According to optB86b-vdW on r2SCAN geometries, Ni impurity in titanium diboride (TiB2) (space group P6/mmm) (chemical-potential range limited by precipitation of the pure elements or by vacancies forming spontaneously, without other compounds as competing phases) (remark: the same calculation in r2SCAN missed its lab check; may not be converged with the cell's size; this route is in doubt) has an equilibrium activation energy of diffusion by Ti vacancies, from its most stable site (Ti-rich) of 13.11 eV and an equilibrium activation energy of diffusion by Ti vacancies, from its most stable site (B-rich) of 6.60 eV.
According to optB86b-vdW on r2SCAN geometries, dissolved Ta in Ti2N (space group P42/mnm) (rich limits set by the pure elements or spontaneous vacancies, ignoring other compounds) (remark: the same calculation in r2SCAN missed its lab check) has an equilibrium activation energy of diffusion by Ti vacancies, from its most stable site (Ti-rich) of 6.74 eV and an equilibrium activation energy of diffusion by Ti vacancies, from its most stable site (N-rich) of 4.57 eV.
According to PBEsol on r2SCAN geometries, Ag impurity in titanium carbide (TiC) (space group Fm-3m) (chemical-potential range limited by precipitation of the pure elements or by vacancies forming spontaneously, without other compounds as competing phases) (remark: the same calculation in r2SCAN missed its lab check; this route is in doubt) has an equilibrium activation energy of diffusion by Ti vacancies, from its most stable site (Ti-rich) of 10.01 eV and an equilibrium activation energy of diffusion by Ti vacancies, from its most stable site (C-rich) of 8.00 eV.
At the optB86b-vdW on r2SCAN geometries level, Li impurity in titanium nitride (TiN) (space group Fm-3m) (chemical-potential range limited by precipitation of the pure elements or by vacancies forming spontaneously, without other compounds as competing phases) (remark: the same calculation in r2SCAN missed its lab check) shows an equilibrium activation energy of diffusion by Ti vacancies, from its most stable site (Ti-rich) of 5.91 eV and an equilibrium activation energy of diffusion by Ti vacancies, from its most stable site (N-rich) of 3.40 eV.
At the RPBE on r2SCAN geometries level, Ru impurity in pentatitanium trisilicide (Ti5Si3) (space group P6_3/mcm) (chemical-potential range limited by precipitation of the pure elements or by vacancies forming spontaneously, without other compounds as competing phases) (remark: the same calculation in r2SCAN missed its lab check) shows an equilibrium activation energy of diffusion by Ti vacancies, from its most stable site (Ti-rich) of 5.65 eV and an equilibrium activation energy of diffusion by Ti vacancies, from its most stable site (Si-rich) of 4.14 eV.